Computed values

compound	space group	functional	remark	result
orthorhombic ZnAuMn4N2	Amm2	r²SCAN	-	bulk modulus 115 GPa
triclinic C11H8O4	P-1	r²SCAN+rVV10	-	mean Bader charge (C) 0.37 e; mean Bader charge (H) 0.09 e; mean Bader charge (O) -1.19 e
K3IBrCl	P21/m	r²SCAN+rVV10	-	electron mass (at 17° from the normal to the bc plane) 0.39 m_e; electron mass (along b) 0.41 m_e; electron mass (at 17° from c) 0.42 m_e
BaAu2F12	P1	r²SCAN+rVV10	-	electrons per atom (filled shells, Ba 5p) 6.0; band centre from the valence band top (filled shells, Ba 5p) -9.53 eV; electrons per atom (filled shells, Au 5d) 7.9; band centre from the valence band top (filled shells, Au 5d) -5.22 eV; electrons per atom (filled shells, F 2p) 5.5; band centre from the valence band top (filled shells, F 2p) -2.33 eV
rhombohedral AuBa4Sb2	R-3m	r²SCAN+rVV10	-	states at Fermi level with spin-orbit coupling 0.67 per eV per atom
monoclinic Cr2Na2SiS6	C2/m	HSE06	-	computed band gap 2.78 eV
monoclinic ZnNi2As	P2_1/c	r²SCAN	-	plasma frequency 3.00 eV; rms Fermi velocity 3.34 ×10⁵ m/s; resistivity times mean free path 19.9 ×10⁻¹⁶ Ω m²; lowest plasma frequency 2.69 eV; highest plasma frequency 3.21 eV; resistivity times mean free path along best axis 17.4 ×10⁻¹⁶ Ω m²
orthorhombic FeNbZr	Amm2	r²SCAN	-	states at the Fermi level per eV per atom of its element (Zr 4d) 0.73; states at the Fermi level per eV per atom of its element (Nb 4d) 0.76; states at the Fermi level per eV per atom of its element (Fe 3d) 0.64
LaMgInTe3	Cmcm	HSE06	-	computed least direct gap 1.81 eV; computed band gap with spin-orbit coupling 1.63 eV; computed least direct gap with spin-orbit coupling 1.72 eV
Mn2Co	Imma	r²SCAN	-	bulk modulus 123 GPa
tetragonal GaLaBa	P4/nmm	r²SCAN	-	computed band gap 0.00 eV
monoclinic GaPd5	C2/m	r²SCAN	-	plasma frequency 5.03 eV; rms Fermi velocity 4.85 ×10⁵ m/s; resistivity times mean free path 10.6 ×10⁻¹⁶ Ω m²; lowest plasma frequency 4.38 eV; highest plasma frequency 5.34 eV; resistivity times mean free path along best axis 8.99 ×10⁻¹⁶ Ω m²
ZrRuIrSn	I-4m2	r²SCAN	-	resistivity times mean free path along worst axis 131 ×10⁻¹⁶ Ω m²
orthorhombic Ga3Fe2Mn	Cmmm	r²SCAN	metallic, and in good metals electrons carry most of the heat	bulk over shear modulus 1.93; longitudinal sound speed 5.23 km/s; transverse sound speed 2.90 km/s; mean sound speed 3.23 km/s; Debye temperature 406 K; minimum lattice thermal conductivity 1.1 W/(m K)
tetragonal SnPd2LaSb	P4/nmm	r²SCAN	-	nearest neighbours (Pd–Sn) 2.63 Å; nearest neighbours (Pd–Sb) 2.68 Å; nearest neighbours (La–Pd) 3.47 Å
NbAuGa2	P4/mmm	r²SCAN	-	plasma frequency 4.87 eV; rms Fermi velocity 7.68 ×10⁵ m/s; resistivity times mean free path 17.3 ×10⁻¹⁶ Ω m²; lowest plasma frequency 4.70 eV; highest plasma frequency 5.19 eV; resistivity times mean free path along best axis 14.8 ×10⁻¹⁶ Ω m²